[r2SCAN] orthorhombic Pd2AuAl2 (Cmc21, no. 36): electric field gradient Vzz at Au = 5.82 ×10²¹ V/m², (Vxx − Vyy)/Vzz at the Au site = 0.26, absolute value of the nuclear quadrupole coupling constant of gold = 77.0 MHz, highest nuclear quadrupole resonance frequency of gold = 39.0 MHz
[r2SCAN] tetragonal Sr5Rh2Sb (I4/mcm, no. 140): electric field gradient Vzz at Rh = -2.64 ×10²¹ V/m², (Vxx − Vyy)/Vzz at the Rh site = 0.18, electric field gradient Vzz at Sb = 2.39 ×10²¹ V/m², (Vxx − Vyy)/Vzz at the Sb site = 0.00, absolute value of the nuclear quadrupole coupling constant of antimony = 31.3 MHz, highest nuclear quadrupole resonance frequency of antimony = 9.40 MHz
[r2SCAN] monoclinic Mg2Pt2Ge (C2/c, no. 15): electric field gradient Vzz at Pt = -32.1 ×10²¹ V/m², (Vxx − Vyy)/Vzz at the Pt site = 0.66
[r2SCAN] triclinic Pt6AuB3 (P1, no. 1): electric field gradient Vzz at Au = -12.4 ×10²¹ V/m², (Vxx − Vyy)/Vzz at the Au site = 0.95, absolute value of the nuclear quadrupole coupling constant of gold = 164 MHz, highest nuclear quadrupole resonance frequency of gold = 93.3 MHz
[r2SCAN] orthorhombic BaSrAuZn (Amm2, no. 38): electric field gradient Vzz at Au = -16.4 ×10²¹ V/m², (Vxx − Vyy)/Vzz at the Au site = 0.30, absolute value of the nuclear quadrupole coupling constant of gold = 217 MHz, highest nuclear quadrupole resonance frequency of gold = 110 MHz
[r2SCAN] Ba2Pd4AuIn3 (P-4m2): electric field gradient Vzz at Au = 9.10 ×10²¹ V/m², (Vxx − Vyy)/Vzz at the Au site = 0.00
[r2SCAN] rhombohedral LaPtAu4 (R3m, no. 160): electric field gradient Vzz at Pt = -21.1 ×10²¹ V/m², (Vxx − Vyy)/Vzz at the Pt site = 0.00
[r2SCAN] tetragonal La4AuAl3 (P4/mmm, no. 123): electric field gradient Vzz at Au = -4.19 ×10²¹ V/m², (Vxx − Vyy)/Vzz at the Au site = 0.00, absolute value of the nuclear quadrupole coupling constant of gold = 55.4 MHz, highest nuclear quadrupole resonance frequency of gold = 27.7 MHz
[r2SCAN] rhombohedral CaIr6Al12 (R-3m, no. 166): electric field gradient Vzz at Ir = 8.49 ×10²¹ V/m², (Vxx − Vyy)/Vzz at the Ir site = 0.99
[r2SCAN+rVV10] orthorhombic KAuSe5 (Ibam, no. 72): electric field gradient Vzz at Au = -42.7 ×10²¹ V/m², (Vxx − Vyy)/Vzz at the Au site = 0.07, absolute value of the nuclear quadrupole coupling constant of gold = 565 MHz, highest nuclear quadrupole resonance frequency of gold = 283 MHz
[r2SCAN] Mn2Co2RhIrAl2 (P-4m2): electric field gradient Vzz at Ir = 0.72 ×10²¹ V/m², (Vxx − Vyy)/Vzz at the Ir site = 0.00, absolute value of the nuclear quadrupole coupling constant of iridium = 14.2 MHz, highest nuclear quadrupole resonance frequency of iridium = 7.08 MHz
[r2SCAN] tetragonal ScPdPtCu (I-4m2, no. 119): electric field gradient Vzz at Pt = 22.0 ×10²¹ V/m², (Vxx − Vyy)/Vzz at the Pt site = 0.00
[r2SCAN] tetragonal Fe4Ir (I4/m, no. 87): electric field gradient Vzz at Ir = 2.90 ×10²¹ V/m², (Vxx − Vyy)/Vzz at the Ir site = 0.00, absolute value of the nuclear quadrupole coupling constant of iridium = 57.1 MHz, highest nuclear quadrupole resonance frequency of iridium = 28.6 MHz
[r2SCAN+rVV10] HgCdIn2I4 (C2/m): electric field gradient Vzz at Hg = 6.17 ×10²¹ V/m², (Vxx − Vyy)/Vzz at the Hg site = 0.52, absolute value of the nuclear quadrupole coupling constant of mercury = 57.8 MHz, highest nuclear quadrupole resonance frequency of mercury = 30.2 MHz
[r2SCAN] La2RhAuGa (P21/m): electric field gradient Vzz at Au = 17.1 ×10²¹ V/m², (Vxx − Vyy)/Vzz at the Au site = 0.19, absolute value of the nuclear quadrupole coupling constant of gold = 226 MHz, highest nuclear quadrupole resonance frequency of gold = 114 MHz
[r2SCAN] monoclinic PtAu2Sn4 (C2/m, no. 12): electric field gradient Vzz at Pt = -5.69 ×10²¹ V/m², (Vxx − Vyy)/Vzz at the Pt site = 0.21, electric field gradient Vzz at Au = -10.1 ×10²¹ V/m², (Vxx − Vyy)/Vzz at the Au site = 0.18, absolute value of the nuclear quadrupole coupling constant of gold = 133 MHz, highest nuclear quadrupole resonance frequency of gold = 66.9 MHz
[r2SCAN] tetragonal PtAl4Ge (P4/mmm, no. 123): electric field gradient Vzz at Pt = 7.90 ×10²¹ V/m², (Vxx − Vyy)/Vzz at the Pt site = 0.00
[r2SCAN] tetragonal EuIr4B4 (P42/n, no. 86): electric field gradient Vzz at Ir = -11.3 ×10²¹ V/m², (Vxx − Vyy)/Vzz at the Ir site = 0.82
[r2SCAN+rVV10] triclinic Hg(HF)2(AsF6)2 (P-1, no. 2): electric field gradient Vzz at Hg = -10.7 ×10²¹ V/m², (Vxx − Vyy)/Vzz at the Hg site = 0.73, absolute value of the nuclear quadrupole coupling constant of mercury = 101 MHz, highest nuclear quadrupole resonance frequency of mercury = 54.5 MHz
[r2SCAN+rVV10] La3AuN (Pnma): electric field gradient Vzz at Au = 7.61 ×10²¹ V/m², (Vxx − Vyy)/Vzz at the Au site = 0.13, absolute value of the nuclear quadrupole coupling constant of gold = 101 MHz, highest nuclear quadrupole resonance frequency of gold = 50.5 MHz
[r2SCAN] orthorhombic CaAu2Al (Pnma, no. 62): electric field gradient Vzz at Au = -25.2 ×10²¹ V/m², (Vxx − Vyy)/Vzz at the Au site = 0.82
[r2SCAN+rVV10] C16H12Cu2HgI4N2S (C2/c): electric field gradient Vzz at Hg = 15.6 ×10²¹ V/m², (Vxx − Vyy)/Vzz at the Hg site = 0.26, absolute value of the nuclear quadrupole coupling constant of mercury = 146 MHz, highest nuclear quadrupole resonance frequency of mercury = 73.9 MHz
[r2SCAN] tetragonal SrIr4P3 (P4/mmm, no. 123): electric field gradient Vzz at Ir = -7.40 ×10²¹ V/m², (Vxx − Vyy)/Vzz at the Ir site = 0.56
[r2SCAN] tetragonal Mg5Rh4Pt (P4/mmm, no. 123): electric field gradient Vzz at Pt = -5.44 ×10²¹ V/m², (Vxx − Vyy)/Vzz at the Pt site = 0.00